Relaxed structures from a DFT study of S on Ge's site next to Sn on Ge's site in Ge (Fd-3m)

They can include metastable forms and reference structures, such as a clean host or a free molecule. Learned potentials proposed many of the starting structures, and made any amorphous part.

A periodic cell (Ge214SSn, charge +2), relaxed in HSE06:
216
Lattice="-16.9712 0.0001 0 -0.0001 16.9732 0 0 0 -16.9735" pbc="T T T"
Ge -16.262 0.711 -16.27
Ge -10.605 0.709 -16.268
Ge -4.954 0.709 -16.27
Ge -13.433 3.535 -16.269
Ge -7.78 3.534 -16.269
Ge -2.12 3.521 -16.282
Ge -16.251 6.371 -16.262
Ge -10.606 6.361 -16.27
Ge -4.956 6.359 -16.274
Ge -13.433 9.182 -16.269
Ge -7.794 9.195 -16.282
Ge -2.125 9.191 -16.299
Ge -16.26 12.027 -16.296
Ge -10.604 12.024 -16.27
Ge -4.944 12.036 -16.262
Ge -13.431 14.857 -16.271
Ge -7.78 14.855 -16.269
Ge -2.134 14.855 -16.269
Ge -12.019 2.123 -14.854
Ge -6.368 2.119 -14.855
Ge -0.706 2.121 -14.857
Ge -14.85 4.946 -14.852
Ge -9.195 4.947 -14.855
Ge -3.547 4.919 -14.883
Ge -12.014 7.78 -14.853
Ge -6.396 7.768 -14.883
Ge -0.75 7.774 -14.861
Ge -9.194 10.609 -14.857
Ge -3.542 10.565 -14.861
Ge -14.829 10.651 -14.873
Ge -12.01 13.449 -14.863
Ge -6.37 13.437 -14.852
Ge -0.665 13.458 -14.873
Ge -14.839 16.278 -14.863
Ge -9.192 16.268 -14.854
Ge -3.535 16.273 -14.853
Ge -2.125 6.309 -13.469
Ge -13.44 6.371 -13.451
Ge -16.206 9.158 -13.496
Ge -5.006 9.19 -13.47
Ge -2.158 12.081 -13.496
Ge -4.944 14.847 -13.451
Ge -13.432 0.711 -13.439
Ge -7.776 0.704 -13.44
Ge -2.124 0.714 -13.441
Ge -16.261 3.53 -13.44
Ge -10.611 3.539 -13.44
Ge -4.955 3.53 -13.44
Ge -7.785 6.361 -13.44
Ge -10.6 9.192 -13.441
Ge -13.405 12.027 -13.441
Ge -7.785 12.026 -13.44
Ge -16.26 14.882 -13.441
Ge -10.604 14.855 -13.439
Ge -3.613 7.702 -12.147
S -0.628 10.688 -12.103
Ge -14.829 13.459 -12.065
Ge -14.845 2.121 -12.024
Ge -9.197 2.117 -12.025
Ge -3.539 2.121 -12.024
Ge -6.375 4.94 -12.029
Ge -0.708 4.933 -12.022
Ge -12.025 4.955 -12.02
Ge -14.84 7.774 -11.979
Ge -9.194 7.776 -12.024
Ge -12.004 10.61 -12.024
Ge -6.382 10.608 -12.022
Ge -9.194 13.442 -12.024
Ge -3.542 13.447 -11.979
Ge -12.023 16.264 -12.028
Ge -6.36 16.262 -12.02
Ge -0.706 16.284 -12.024
Ge -16.26 0.715 -10.606
Ge -10.611 0.704 -10.608
Ge -4.954 0.712 -10.609
Ge -13.42 3.521 -10.61
Ge -7.785 3.53 -10.608
Ge -2.123 3.527 -10.606
Ge -16.232 6.309 -10.605
Ge -10.603 6.362 -10.609
Ge -4.965 6.35 -10.603
Ge -13.403 9.191 -10.606
Ge -7.788 9.192 -10.606
Sn -2.157 9.159 -10.574
Ge -10.6 12.027 -10.606
Ge -16.206 12.082 -10.572
Ge -5.006 12.055 -10.605
Ge -13.433 14.855 -10.596
Ge -7.794 14.868 -10.61
Ge -2.125 14.884 -10.606
Ge -12.012 2.116 -9.192
Ge -6.367 2.123 -9.193
Ge -0.706 2.121 -9.19
Ge -14.819 4.919 -9.183
Ge -9.191 4.948 -9.193
Ge -3.532 4.946 -9.197
Ge -12.008 7.768 -9.183
Ge -6.368 7.783 -9.197
Ge -14.84 10.565 -9.188
Ge -9.194 10.61 -9.19
Ge -12.014 13.439 -9.194
Ge -0.751 13.447 -9.188
Ge -6.396 13.468 -9.183
Ge -14.849 16.273 -9.194
Ge -9.199 16.275 -9.192
Ge -3.547 16.28 -9.183
Ge -0.584 7.702 -9.117
Ge -3.613 10.732 -9.117
Ge -13.431 0.709 -7.776
Ge -7.78 0.711 -7.777
Ge -2.121 0.711 -7.776
Ge -16.261 3.53 -7.775
Ge -10.604 3.535 -7.777
Ge -4.951 3.537 -7.778
Ge -13.428 6.359 -7.773
Ge -7.778 6.364 -7.779
Ge -2.127 6.35 -7.765
Ge -10.603 9.194 -7.776
Ge -4.965 9.188 -7.765
Ge -13.44 12.037 -7.786
Ge -7.785 12.026 -7.775
Ge -16.25 14.847 -7.786
Ge -10.606 14.856 -7.776
Ge -4.956 14.86 -7.773
Ge -16.232 9.19 -7.723
Ge -2.125 12.055 -7.723
Ge -14.847 2.119 -6.361
Ge -9.192 2.123 -6.363
Ge -3.537 2.123 -6.363
Ge -12.015 4.946 -6.36
Ge -0.701 4.94 -6.355
Ge -6.365 4.95 -6.365
Ge -9.191 7.779 -6.363
Ge -3.532 7.783 -6.361
Ge -12.026 10.605 -6.37
Ge -6.375 10.614 -6.355
Ge -14.85 13.437 -6.36
Ge -9.195 13.44 -6.361
Ge -12.02 16.268 -6.363
Ge -6.369 16.272 -6.36
Ge -0.711 16.262 -6.37
Ge -14.819 7.768 -6.334
Ge -0.708 10.608 -6.348
Ge -3.547 13.468 -6.334
Ge -16.261 0.704 -4.953
Ge -7.779 3.536 -4.951
Ge -4.951 6.364 -4.951
Ge -10.611 12.026 -4.953
Ge -10.606 0.709 -4.95
Ge -4.952 0.711 -4.949
Ge -13.433 3.534 -4.949
Ge -2.122 3.53 -4.944
Ge -16.261 6.361 -4.944
Ge -10.604 6.363 -4.949
Ge -13.42 9.195 -4.935
Ge -7.785 9.193 -4.944
Ge -2.124 9.192 -4.941
Ge -16.261 12.026 -4.944
Ge -4.955 12.026 -4.944
Ge -13.433 14.855 -4.949
Ge -7.78 14.854 -4.949
Ge -2.12 14.868 -4.935
Ge -12.019 2.122 -3.536
Ge -6.366 2.123 -3.537
Ge -0.705 2.117 -3.532
Ge -14.847 4.947 -3.534
Ge -9.192 4.949 -3.537
Ge -3.537 4.948 -3.538
Ge -12.012 7.777 -3.53
Ge -6.367 7.779 -3.538
Ge -0.706 7.776 -3.535
Ge -14.845 10.609 -3.535
Ge -9.198 10.61 -3.532
Ge -3.54 10.61 -3.535
Ge -12.019 13.439 -3.537
Ge -6.368 13.44 -3.534
Ge -0.706 13.442 -3.535
Ge -14.848 16.268 -3.537
Ge -9.193 16.268 -3.536
Ge -3.538 16.275 -3.53
Ge -13.434 0.709 -2.124
Ge -7.779 0.709 -2.123
Ge -2.122 0.704 -2.118
Ge -16.261 3.539 -2.118
Ge -10.606 3.535 -2.123
Ge -4.952 3.535 -2.125
Ge -13.431 6.361 -2.123
Ge -7.78 6.363 -2.125
Ge -2.121 6.362 -2.126
Ge -16.26 9.192 -2.129
Ge -10.611 9.194 -2.118
Ge -4.954 9.194 -2.126
Ge -13.432 12.025 -2.125
Ge -7.776 12.026 -2.118
Ge -2.124 12.027 -2.129
Ge -16.263 14.855 -2.125
Ge -10.605 14.854 -2.124
Ge -4.954 14.856 -2.123
Ge -14.848 2.123 -0.709
Ge -9.193 2.122 -0.709
Ge -3.538 2.116 -0.716
Ge -12.02 4.948 -0.709
Ge -6.369 4.946 -0.713
Ge -0.711 4.955 -0.703
Ge -14.848 7.78 -0.714
Ge -9.199 7.777 -0.716
Ge -3.547 7.768 -0.721
Ge -12.023 10.614 -0.705
Ge -6.36 10.605 -0.703
Ge -0.706 10.609 -0.725
Ge -14.839 13.448 -0.719
Ge -9.192 13.439 -0.709
Ge -3.535 13.439 -0.714
Ge -12.018 16.27 -0.711
Ge -6.367 16.268 -0.709
Ge -0.702 16.264 -0.705

A periodic cell (Ge214SSn, charge +1, net moment 1 μB), relaxed in HSE06:
216
Lattice="-16.9712 0.0001 0 -0.0001 16.9732 0 0 0 -16.9735" pbc="T T T"
Ge -16.257 0.697 -16.28
Ge -10.602 0.702 -16.272
Ge -4.946 0.701 -16.271
Ge -13.428 3.528 -16.277
Ge -7.774 3.529 -16.271
Ge -2.116 3.529 -16.274
Ge -16.252 6.353 -16.28
Ge -10.596 6.358 -16.28
Ge -4.947 6.36 -16.275
Ge -13.428 9.188 -16.274
Ge -7.774 9.191 -16.271
Ge -2.117 9.189 -16.282
Ge -16.259 12.02 -16.275
Ge -10.601 12.019 -16.271
Ge -4.949 12.022 -16.273
Ge -13.428 14.847 -16.271
Ge -7.775 14.848 -16.272
Ge -2.119 14.847 -16.271
Ge -12.015 2.116 -14.859
Ge -6.361 2.115 -14.857
Ge -0.704 2.101 -14.873
Ge -14.84 4.941 -14.863
Ge -9.189 4.943 -14.86
Ge -3.539 4.943 -14.861
Ge -12.001 7.776 -14.873
Ge -6.363 7.767 -14.86
Ge -0.7 7.772 -14.877
Ge -14.843 10.612 -14.861
Ge -9.187 10.605 -14.857
Ge -3.53 10.602 -14.869
Ge -12.014 13.434 -14.857
Ge -6.361 13.434 -14.857
Ge -0.695 13.436 -14.86
Ge -14.842 16.262 -14.86
Ge -9.188 16.261 -14.857
Ge -3.532 16.261 -14.857
Ge -16.251 3.502 -13.47
Ge -2.09 6.344 -13.459
Ge -13.401 6.352 -13.47
Ge -16.244 9.162 -13.458
Ge -4.958 9.206 -13.455
Ge -2.134 12.031 -13.455
Ge -13.426 0.7 -13.445
Ge -7.774 0.701 -13.443
Ge -2.118 0.701 -13.446
Ge -10.599 3.527 -13.445
Ge -4.946 3.529 -13.442
Ge -7.778 6.36 -13.444
Ge -10.601 9.19 -13.446
Ge -13.429 12.019 -13.442
Ge -7.776 12.022 -13.446
Ge -10.601 14.847 -13.443
Ge -4.949 14.849 -13.446
Ge -16.259 14.851 -13.444
Ge -0.701 4.896 -12.062
Ge -3.592 7.706 -12.089
Ge -14.795 7.774 -12.062
Ge -0.635 10.665 -12.088
Ge -14.841 2.111 -12.031
Ge -9.187 2.114 -12.03
Ge -3.534 2.112 -12.03
Ge -12.01 4.942 -12.031
Ge -6.364 4.944 -12.035
Ge -9.192 7.773 -12.03
Ge -12.012 10.607 -12.03
Ge -6.372 10.602 -12.026
Ge -14.843 13.437 -12.035
Ge -9.187 13.433 -12.028
Ge -3.53 13.445 -12.026
Ge -12.014 16.261 -12.03
Ge -6.361 16.261 -12.028
Ge -0.701 16.265 -12.03
Ge -16.193 6.294 -10.731
S -2.205 9.278 -10.702
Ge -16.256 0.701 -10.614
Ge -10.6 0.7 -10.614
Ge -4.949 0.701 -10.614
Ge -13.423 3.524 -10.618
Ge -7.777 3.529 -10.612
Ge -2.117 3.518 -10.613
Ge -4.962 6.344 -10.586
Ge -10.601 6.357 -10.614
Ge -13.417 9.189 -10.613
Ge -7.785 9.189 -10.613
Ge -16.244 12.035 -10.585
Ge -10.601 12.022 -10.614
Ge -4.958 12.031 -10.63
Ge -7.774 14.847 -10.615
Ge -13.428 14.85 -10.612
Ge -2.117 14.858 -10.613
Ge -12.012 2.113 -9.2
Ge -6.376 2.101 -9.2
Ge -0.702 2.109 -9.198
Ge -14.837 4.937 -9.201
Ge -9.191 4.942 -9.199
Ge -3.566 4.896 -9.197
Ge -12.009 7.774 -9.198
Ge -6.38 7.772 -9.196
Sn -0.693 7.765 -9.189
Ge -14.795 10.639 -9.197
Ge -9.192 10.607 -9.197
Ge -12.001 13.449 -9.2
Ge -6.363 13.436 -9.19
Ge -0.7 13.453 -9.196
Ge -14.842 16.265 -9.198
Ge -9.187 16.26 -9.199
Ge -3.534 16.265 -9.197
Ge -3.592 10.665 -9.13
Ge -13.431 0.706 -7.784
Ge -7.783 0.696 -7.781
Ge -2.118 0.701 -7.781
Ge -16.266 3.534 -7.79
Ge -10.606 3.531 -7.784
Ge -4.974 3.501 -7.775
Ge -13.433 6.367 -7.79
Ge -7.783 6.353 -7.777
Ge -10.601 9.191 -7.781
Ge -4.962 9.162 -7.768
Ge -13.401 12.047 -7.775
Ge -7.778 12.02 -7.783
Ge -2.089 12.035 -7.768
Ge -16.252 14.856 -7.777
Ge -10.596 14.856 -7.781
Ge -4.947 14.851 -7.783
Ge -2.235 6.294 -7.718
Ge -16.193 9.307 -7.718
Ge -14.847 2.122 -6.371
Ge -9.193 2.117 -6.369
Ge -3.535 2.111 -6.365
Ge -12.021 4.948 -6.371
Ge -6.367 4.941 -6.365
Ge -0.706 4.937 -6.361
Ge -14.837 7.778 -6.361
Ge -9.191 7.775 -6.366
Ge -12.01 10.607 -6.365
Ge -6.364 10.612 -6.367
Ge -14.84 13.44 -6.365
Ge -9.189 13.436 -6.366
Ge -3.539 13.437 -6.367
Ge -12.017 16.266 -6.369
Ge -6.363 16.262 -6.366
Ge -0.703 16.264 -6.366
Ge -3.566 7.773 -6.32
Ge -0.701 10.638 -6.32
Ge -16.259 0.706 -4.955
Ge -10.604 0.704 -4.954
Ge -4.948 0.699 -4.95
Ge -13.432 3.533 -4.957
Ge -7.78 3.528 -4.952
Ge -16.265 6.366 -4.957
Ge -10.606 6.36 -4.955
Ge -7.777 9.188 -4.952
Ge -10.599 12.021 -4.95
Ge -4.946 12.018 -4.953
Ge -7.774 14.847 -4.952
Ge -13.427 14.853 -4.952
Ge -2.116 14.85 -4.952
Ge -2.122 3.523 -4.947
Ge -4.974 6.351 -4.925
Ge -13.423 9.195 -4.947
Ge -2.117 9.189 -4.942
Ge -16.25 12.047 -4.925
Ge -12.018 2.118 -3.542
Ge -6.363 2.116 -3.539
Ge -0.704 2.113 -3.536
Ge -14.847 4.948 -3.545
Ge -9.193 4.945 -3.541
Ge -3.535 4.941 -3.534
Ge -12.012 7.776 -3.536
Ge -6.376 7.776 -3.525
Ge -0.702 7.774 -3.533
Ge -14.841 10.607 -3.534
Ge -9.187 10.606 -3.538
Ge -3.534 10.607 -3.536
Ge -12.015 13.435 -3.539
Ge -6.361 13.434 -3.538
Ge -0.704 13.449 -3.525
Ge -14.844 16.266 -3.541
Ge -9.189 16.262 -3.54
Ge -3.534 16.261 -3.538
Ge -13.429 0.704 -2.127
Ge -7.775 0.702 -2.125
Ge -2.118 0.7 -2.123
Ge -16.259 3.531 -2.13
Ge -10.604 3.53 -2.127
Ge -4.948 3.527 -2.123
Ge -13.431 6.36 -2.13
Ge -7.783 6.358 -2.12
Ge -2.118 6.357 -2.125
Ge -16.256 9.191 -2.125
Ge -10.6 9.191 -2.123
Ge -4.949 9.19 -2.125
Ge -13.426 12.021 -2.123
Ge -7.774 12.019 -2.125
Ge -2.118 12.022 -2.125
Ge -10.602 14.848 -2.125
Ge -4.946 14.847 -2.125
Ge -16.257 14.856 -2.12
Ge -14.844 2.117 -0.716
Ge -9.189 2.116 -0.713
Ge -3.534 2.114 -0.711
Ge -12.017 4.945 -0.716
Ge -6.363 4.943 -0.713
Ge -0.703 4.942 -0.715
Ge -14.842 7.775 -0.715
Ge -9.187 7.776 -0.711
Ge -3.534 7.773 -0.716
Ge -12.014 10.606 -0.711
Ge -6.361 10.605 -0.711
Ge -0.701 10.607 -0.716
Ge -14.842 13.436 -0.713
Ge -9.188 13.434 -0.712
Ge -3.532 13.433 -0.711
Ge -12.016 16.262 -0.713
Ge -6.361 16.261 -0.712
Ge -0.703 16.26 -0.711
